DFT results

We ran HISS on NbTaMo₂As₆ (Cm, monoclinic) (pressure: 12 GPa) and found that its cell volume per atom is 16 Å³ per atom.
We ran PBEsol on AgGaCl3Br (P1) (remark: doubtful) and found that its average distance from each atom to its closest neighbor is 2.277 Å.
We ran r²SCAN on Ca4ZnCu5In2 (Amm2) and found that its DOS near EF (about ±0.4 eV) is 0.427 states/eV per atom.
We ran r²SCAN on Pt₂RhAg₅ (P3m1, trigonal) (remark: doubtful) and found that its largest atomic spin magnetic moment is 0.311 μ_B.
When Ag (Fm-3m) (+0.75% biaxial strain in the (110) plane) is calculated with PBEsol, the DOS near EF (about ±0.2 eV) is 0.264 states/eV per atom, the mean Fermi speed is 14.17 10⁵ m/s, the elastic strain energy is 0.887 meV/atom and the mean in-plane stress σ∥ (positive = tensile) is 1.315 GPa.
We ran rev-vdW-DF2 on C2I4O2Pt2 (C2/c) (remark: doubtful) and found that its mh* (harmonic average over directions) is 2.148 mₑ.
When K₂Te₅ (C2/m, monoclinic) is calculated with HSE06, the formation enthalpy is -0.6 eV atom⁻¹.
We ran HSE06 on elemental bismuth-IV (Cmce, orthorhombic) (-2% [010] uniaxial strain) (remark: doubtful) and found that its elastic strain energy is 1.601 meV/atom.
We ran r2SCAN0 on Ag₂SbGaTe₄ (C2, monoclinic) and found that its computed Eg (direct) is 1.962 eV.
When GaFeI₆ (Cm, monoclinic) (pressure: 2 GPa) is calculated with HSE06+D3, the cell volume per atom is 38 Å³ per atom.
We ran r2SCAN+rVV10 on Sn₃S₄Te₂ (P-3m1, trigonal) (with the lattice vectors of Ti₃S₄Te₂) and found that its DOS near EF (about ±0.2 eV) is 0.371 states/eV per atom.
We ran LDA on CdLiRbSe₂ (I-4m2, tetragonal) and found that its mh* (harmonic average over directions) is 0.421 mₑ, its GH is 14.49 GPa, its modulus of elasticity (Hill average) is 37.08 GPa, its elastic constant C11 is 62.03 GPa and its elastic constant C12 is 10.51 GPa.
We ran r2SCAN+rVV10 on ZnAt₂ (P6₃mc, hexagonal) and found that its crystal density is 7.714 g/cm3, its average distance from each atom to its closest neighbor is 2.937 Å, its cell length a is 4.164 Å, its unit-cell edge length c is 13.92 Å and its ⟨dNN⟩ (Zn site, 6-fold coordination) is 2.937 Å.
When Ta2GeSeTe (P3m1) is calculated with r2SCAN+rVV10, the formation enthalpy is -0.4 eV atom⁻¹.
We ran WC on Co₃Si (Fm-3m, cubic) (with the lattice vectors of Ru₃Si) and found that its DOS near EF (about ±0.2 eV) is 1.258 states/eV per atom, its mean Fermi speed is 2.167 10⁵ m/s, its spin polarization ratio near the Fermi energy is -65.23 % and its largest atomic spin magnetic moment is 1.775 μ_B.
When CaSiP₂O₈ (C2/c, monoclinic) (-1.2% [001] uniaxial strain) is calculated with PET-OMat-S (machine-learned potential), the elastic strain energy is 0.684 meV/atom and the uniaxial stress (+ tensile, − compressive) is -1.628 GPa.
We ran PBEsol on Ba7FeBi2O2 (I4/mmm) and found that its cell volume per atom is 33 Å³ per atom.
We ran r²SCAN on HfBi₂PbO₆ (R3, rhombohedral) and found that its formation enthalpy is -2.0 eV atom⁻¹.
When GaCu₆Pt (P-6m2, hexagonal) is calculated with PET-OMat-S (machine-learned potential), the formation enthalpy is -0.1 eV atom⁻¹.
When Ga5PAs2Sb2 (I-4m2) is calculated with rSCAN, the mh* (harmonic average over directions) is 0.087 mₑ.
We ran PBEsol on GaNbTiC (P-6m2, hexagonal) and found that its DOS near EF (about ±0.2 eV) is 0.309 states/eV per atom, its GH is 114.2 GPa, its modulus of elasticity (Hill average) is 281.4 GPa, its elastic constant C11 is 323.3 GPa, its elastic constant C12 is 107.2 GPa and its elastic constant C13 is 106.8 GPa.
We ran HSE12 on PbRb₂Se₂ (Ibam, orthorhombic) (with the lattice vectors of Rb₂PbTe₂) and found that its computed bandgap energy is 2.3 eV.
When Pb₃MnO₈ (R-3m, rhombohedral) is calculated with rev-vdW-DF2, the crystal density is 8.415 g/cm3, the average distance from each atom to its closest neighbor is 2.048 Å, the cell length a is 6.641 Å, the unit-cell edge length c is 12.47 Å and the ⟨dNN⟩ (Pb site, 6-fold coordination) is 2.230 Å.
We ran rev-vdW-DF2 on AsCl3 (R-3) (at 6 GPa) and found that its cell volume per atom is 21 Å³ per atom.